DFT results

Crystal; Space group; Case; Functional; Remark; Result
RbInPo; P2₁/m; -; PET-MAD-S 1.6 (machine-learned potential); -; volume 41.6 Å^3/atom
KMnCl₃; P4/mbm; (100) facet, 10.3 Å slab; r2SCAN; not the ground state; magnetization M 1.00 μB/atom
SrCaAg2; P4/mmm; K substituting for Sr, 1 in 8; HSE06; -; D(E) averaged from about 0.4 eV below to about 0.4 eV above E_F 0.585 states/eV per atom
YPd₆Al; P4/mmm; neutral Y-on-Pd antisite (next to 8 Pd and 4 Y), 32-atom simulation cell; HSE06; -; D(E) averaged from about 0.4 eV below to about 0.4 eV above E_F 0.214 states/eV per atom